compound, symmetry, theory, calculated band gap E_g [eV]
ZrK2H6, "P-62m, hexagonal", DD-r2SCANH, 5.84
Sc2C3N6, "C2/m, monoclinic", DFT (PBEsol), 1.70
Cs2SCl4Br2, "I4/mmm, tetragonal", WC, 1.93
ordered BiSeBr0.5Cl0.5, "Pm, monoclinic", r2SCAN+D4, 1.46
AlGa2Tl2Sb5, "R3m, rhombohedral", hybrid DFT (HSE06), 0.00
ordered In0.5Ga0.5MoO4, "P-3m1, trigonal", SCAN, 3.36
Ga3Sc6CdMg2, "Cmmm, orthorhombic", WC, 0.00
AlMgSc, "Imma, orthorhombic", HISS, 0.00